First-principles data

| crystal | method | result |
|---|---|---|
| As substituting for Si in plane 3 (site 3, 4 Si neighbors) at the a-Co0.50Si0.50/Si interface, sample 2 | r2SCAN (VASP, relaxed) | energy of segregation from the bulk -0.714 eV; change in n-type Schottky barrier height -0.587 eV; ΔV on dopant incorporation 2.62 Å³ |
| Si hopping along Ge(for Si²⁺)-O-Si²⁺ at a Si(001)/SiO2 interface, model A (across 10: Si-O-Si 139°) | r2SCAN (VASP, on a learned potential's structure, spin orbit: False) | ΔE of the hop 0.923 eV; migration barrier Em 1.98 eV |
| substitutional indium dopant at the a-Ti0.50(Si,Ge)0.50-on-Si0.5Ge0.5 contact (wide sample 7, atomic layer 4, Si site 1, neighbouring atoms: 2 Ge and 2 Si) | HSE06+SOC | energy of segregation from the bulk -0.392 eV; change in n-type Schottky barrier height 0.300 eV |
| Mg migration along the O–Sn–O pathway (Sn substituted for Si⁴⁺) at the Si(110)/SiO2 interface (model B, around site 23, Si–O–Si angles of 139° and 128°) | r2SCAN (CP2K, on a learned potential's structure) | ΔE of the hop 2.28 eV; migration barrier Em 2.76 eV |
| a Σ13(510) grain boundary in W with F for its tight atom | PET-MAD (a learned potential) | segregation energy per defect -2.92 eV; volume expansion per unit boundary area 0.708 angstrom |
| As in a void of the film (site 1, with 2 Ti and 6 Si as neighbours) at a contact of amorphous Ti0.33Si0.67 on Si, sample 1 | PET-MAD (a learned potential, unrelaxed) | energy of segregation from the bulk 2.05 eV |
| W Σ13(510) GB with interstitial H (site 1) and substitutional S (expanded site) | r2SCAN (our DFT code, on a learned potential's structure) | area-specific resistance 1.460 fΩ m² |
| O* on -4.4%-strained Ir_ML/Os/Ir(111) | PET-MAD (a learned potential) | adsorption energy of atomic oxygen at 1/4 monolayer coverage -2.18 eV; incremental adsorption energy of O from 1/4 to 1/2 ML coverage -1.86 eV; ΔE_ads(O, 1/2 → 1 ML) -0.391 eV; wavenumber of the perpendicular mode of adsorbed O at 1/4 ML 527 cm^-1 |
| P substituting for Si in atomic plane 2 of the interface between amorphous Ti0.50(Si,Ge)0.50 and Si0.5Ge0.5 (site 1, coordinated by 1 Ge and 3 Si, sample 1) | r2SCAN (VASP, relaxed) | energy of segregation from the bulk -0.594 eV; change in n-type Schottky barrier height -0.245 eV; ΔV on dopant incorporation 0.910 Å³ |
| O2 on monolayer tungsten supported on rhenium (0001) with 3/4 monolayer of adsorbed oxygen | PET-MAD (a learned potential) | activation barrier for dissociation of O2 0.00 eV; dissociative adsorption energy of O2 -9.95 eV |
| a (10-11) grain boundary in Ru with C in hole 2 | r2SCAN | segregation energy per defect -0.726 eV; grain boundary energy -0.311 J/m2; volume expansion per unit boundary area 0.479 angstrom; area-specific resistance 0.7439 fΩ m² |
| Se_Si at the a-Ti0.50Si0.50/Si contact (sample 3, plane 2, site 1, neighbours: 1 Ti, 4 Si) | a tunnelling model on r2SCAN (our DFT code, unrelaxed) | log10 of the specific contact resistivity in Ω·cm² -9.40 |
| H3Si-OH bond activation by insertion of BF | OrbMol (a learned potential, on PBE0 structures) | E_bind of the complex 4.08 kJ mol⁻¹; ΔE‡ for insertion 33.40 kJ mol⁻¹; energy change of the reaction -233.15 kJ mol⁻¹ |
| sulfur dopant at void site 1, surrounded by 1 Ti and 5 Si atoms, in an amorphous Ti0.50Si0.50 contact layer on silicon (wide sample 4) | PET-MAD (a learned potential, unrelaxed) | energy of segregation from the bulk -0.00315 eV |
| form II of the (11-24) grain boundary in Ru | r2SCAN | grain boundary energy 2.08 J/m2; volume expansion per unit boundary area 0.269 angstrom; area-specific resistance 0.7297 fΩ m² |
| H3Si-SH bond activation by insertion of SiH(CH3) | OrbMol (a learned potential, on PBE0 structures) | E_bind of the complex 47.42 kJ mol⁻¹; ΔE‡ for insertion -29.18 kJ mol⁻¹; energy change of the reaction -221.65 kJ mol⁻¹ |
| O2 on a Re monolayer on Pt(111) under -4% strain with 3/4 ML of preadsorbed O | PET-MAD (a learned potential) | activation barrier for dissociation of O2 0.00 eV; dissociative adsorption energy of O2 -7.27 eV |
| Si hopping along Si³⁺-O-Si⁴⁺ at a Si(110)/SiO2 interface, model C (across 33: Si-O-Si 156°) | PET-MAD (a learned potential) | formation energy referenced to the atom in crystalline Si 3.79 eV; migration barrier Em 1.73 eV |
| O/W(110) after exposure to 1 L of O2 at 350 K | kinetic Monte Carlo on the mean of r2SCAN and BEEF-vdW | oxygen coverage θO 0.13 ML |
| B for Si in plane 3 (site 1, with 4 Si as neighbours) at a contact of amorphous Ti0.33Si0.67 on Si, sample 1 | r2SCAN (VASP, relaxed) | energy of segregation from the bulk -0.39 eV; change in n-type Schottky barrier height 0.385 eV; ΔV on dopant incorporation -14.1 Å³ |
| O* on +0.5%-strained Pt_ML/Ir/Pt(111) | RPA (GPAW, cutoff ev: 380, free layers: 2, layers: 4) | adsorption energy of atomic oxygen at 1/4 monolayer coverage -1.05 eV; incremental adsorption energy of O from 1/4 to 1/2 ML coverage -0.591 eV; ΔE_ads(O, 1/2 → 1 ML) 0.234 eV |
| W Σ3(112) grain boundary with S substituted at the loose site (4× supercell) | LDA (SIESTA, on a learned potential's structure, single-ζ, transmission mesh ang: 180) | area-specific resistance 1.177 fΩ m² |
| O* on the Cu(111)-supported Ni monolayer with +7.5% applied strain | BEEF-vdW (Quantum ESPRESSO) | adsorption energy of atomic oxygen at 1/4 monolayer coverage -2.83 eV; adsorbate-induced work function change at 1/4 ML 0.32 eV |
| Al substituting for Si in atomic plane 5 of the interface between amorphous Ti0.33(Si,Ge)0.67 and Si0.5Ge0.5 (site 1, coordinated by 1 Ge and 3 Si, sample 4) | r2SCAN (our DFT code, on VASP's structure) | energy of segregation from the bulk -0.222 eV; change in n-type Schottky barrier height 0.939 eV |
| Si-doped Ir Σ5(310) grain boundary (substitution at the loose site) | PET-MAD (a learned potential) | segregation energy per defect -0.955 eV; volume expansion per unit boundary area 0.771 angstrom |
| 2× Mo Σ5(310) grain-boundary supercell with S inserted interstitially at site 1 | r2SCAN | segregation energy per defect -2.85 eV; volume expansion per unit boundary area 0.561 angstrom; area-specific resistance 0.8959 fΩ m² |
| σ-bond insertion of GaH into H3Si–I | ωB97M-V (Psi4) | E_bind of the complex 20.63 kJ mol⁻¹; ΔE‡ for insertion 35.35 kJ mol⁻¹; energy change of the reaction -123.95 kJ mol⁻¹ |
| selenium diffusion via the O–Si⁴⁺–O path around site 21 (∠Si–O–Si = 150° and 141°) in Si(001)/SiO2 interface model B | r2SCAN (CP2K, relaxed) | ΔE of the hop -1.02 eV; migration barrier Em 0.41 eV |
| O-decorated Ru (10-11) grain boundary (interstitial site 1 + tight substitutional site) | PET-MAD (a learned potential) | segregation energy per defect -0.963 eV; grain boundary energy -1.94 J/m2; volume expansion per unit boundary area 1.80 angstrom |
| W Σ13(510) GB with interstitial C (site 1) and substitutional P (expanded site) | PET-MAD (a learned potential) | segregation energy per defect -1.68 eV; volume expansion per unit boundary area 1.08 angstrom |
| oxygen on Ir(111) at +3.5% strain | HSE06 (VASP) | adsorption energy of atomic oxygen at 1/4 monolayer coverage -1.60 eV; incremental adsorption energy of O from 1/4 to 1/2 ML coverage -1.09 eV; ΔE_ads(O, 1/2 → 1 ML) -0.852 eV; adsorbate-induced work function change at 1/4 ML 0.10 eV |
| Σ3(111) grain boundary in Cu with C in hole 2 and C in hole 3 and its roomy atom taken out and its tight atom taken out, in a 3-fold cell | PET-MAD (a learned potential) | segregation energy per defect -0.712 eV; grain boundary energy -0.439 J/m2; volume expansion per unit boundary area 1.30 angstrom |